{"compound": "tetragonal CoNiZn₂", "space_group": "P4/mmm, tetragonal", "method": "r²SCAN", "L*": 81, "a*": 1, "CIE 1976 b* coordinate": 8, "C*": 8}
{"compound": "monoclinic Li₃CoMnO₅", "space_group": "C2/m, monoclinic", "method": "HSE06", "calculated smallest valence-to-conduction band separation at the same k-point [eV]": 3.75}